{"compound": "Ag3SbS2Te2", "space_group": "C2, No. 5", "method": "MACE-MPA-0 (machine-learned potential)", "ΔEf [eV per atom]": -0.1}
{"compound": "CaZn3Se4", "space_group": "Pm", "method": "PET-OMat-S (machine-learned potential)", "ΔEf [eV per atom]": -0.9}
{"compound": "Ag2MgGeSe2Te2", "space_group": "C2, No. 5", "method": "SevenNet-0 (machine-learned potential)", "ΔEf [eV per atom]": -0.4}
{"compound": "Ge3SnSeTe3", "space_group": "P4/mmm, No. 123", "method": "OFR2", "ΔEf [eV per atom]": -0.1}
{"compound": "CaZn2AlSi", "space_group": "I-4m2, No. 119", "method": "DFT-LDA", "ΔEf [eV per atom]": -0.3}
{"compound": "Al5NAs3Sb", "space_group": "Cm, No. 8", "method": "SevenNet-l3i5 (machine-learned potential)", "ΔEf [eV per atom]": -0.4}
{"compound": "Zr3NbN4", "space_group": "I4/mmm, No. 139", "method": "r²SCAN", "ΔEf [eV per atom]": -1.7}
{"compound": "ZrWS4", "space_group": "P2/m, No. 10", "method": "vdW-DF3-opt2", "remark": "doubtful: it includes the strain energy of another functional's geometry", "ΔEf [eV per atom]": -1.1}
{"compound": "Mg2CdZnSe3S", "space_group": "Cm, No. 8", "method": "r²SCAN", "ΔEf [eV per atom]": -1.2}
{"compound": "Ca3Cu2Zn2P4", "space_group": "P-3m1", "method": "r²SCAN", "ΔEf [eV per atom]": -0.9}
{"compound": "YZnGa5", "space_group": "P4/mmm", "method": "HSE", "ΔEf [eV per atom]": -0.3}
{"compound": "Ag2CdSiSe3Te", "space_group": "Cm, No. 8", "method": "r²SCAN-L", "ΔEf [eV per atom]": -0.3}